Calculated properties

According to DFT (r2SCAN), AlHfBO<sub>5</sub> in P-1 has a magnetic moment of 0.0 Bohr magnetons per atom. According to G0W0@r2SCAN, BaV2F12 in R-3m has a minimum direct G0W0 band gap (r2SCAN starting point) of 6.77 eV and a difference between the direct and fundamental band gaps (G0W0 from r2SCAN) of 0.03 eV. At the r2SCAN+U level, LiV2O5 in Pnma shows a degree of spin polarisation of a current flowing in the best direction of 0.00 %, a maximal altermagnetic spin-splitting energy of 0.00 eV, a mean altermagnetic spin-splitting energy ⟨ΔE⟩ of 0.000 eV and an energy by which the lowest altermagnetic ordering is favored over its best non-AM competitor of -4.8 meV per magnetic atom. At the r2SCAN+U level, Fe<sub>2</sub>Si<sub>2</sub>O<sub>7</sub> in C2/m shows a cell volume per atom of 11 Å³ per atom. At the DFT (r2SCAN) level, Sc<sub>2</sub>ZrO<sub>5</sub> in P-1 (nonmagnetic calculation) shows a computed bandgap of 4.3 eV. According to DFT (r2SCAN), NaMoRe<sub>2</sub>O<sub>6</sub> in P-1 has a cell volume per atom of 12 Å³ per atom. According to DD-r2SCANH, AlF<sub>3</sub> in Pnma has a DD-r²SCANH direct–fundamental gap difference E<sub>g</sub>,dir − E<sub>g</sub> of 0.01 eV. According to DFT (r2SCAN), SrNi<sub>4</sub>Si in Cmmm has a magnetic moment of 0.0 Bohr magnetons per atom. According to DFT (r2SCAN), Sc<sub>3</sub>In<sub>2</sub>N<sub>5</sub> in P-3m1 has a cell volume per atom of 12 Å³ per atom. According to r2SCAN+rVV10, PdAuIn2 in Cmcm has a magnetic moment of 0.0 Bohr magnetons per atom. According to DFT (r2SCAN), Rb<sub>3</sub>CoO<sub>2</sub> in Pnma has a formation energy per atom of -1.2 eV/atom. According to DFT (r2SCAN), CaFeIn<sub>3</sub>O<sub>4</sub> in Cm has a cell volume per atom of 14 Å³ per atom. According to r2SCAN+U, Li<sub>2</sub>V<sub>3</sub>O<sub>5</sub> in P4<sub>1</sub> has a cell volume per atom of 9 Å³ per atom. At the r2SCAN+rVV10 level, monoclinic SrBC₂ in C2/m shows a D<sub>calc</sub> of 3.72 g/cm3, an E<sub>hull</sub> (compound itself excluded from the hull) of 40 meV per atom and a cohesive energy E<sub>c</sub> of 6.18 eV/atom. At the DFT (r2SCAN) level, Hf<sub>2</sub>SiO<sub>6</sub> in P312 shows a computed bandgap of 4.1 eV. At the DFT (r2SCAN) level, Ti<sub>2</sub>FeSb<sub>3</sub> in P6<sub>3</sub>/mmc shows a magnetic moment of 0.0 Bohr magnetons per atom.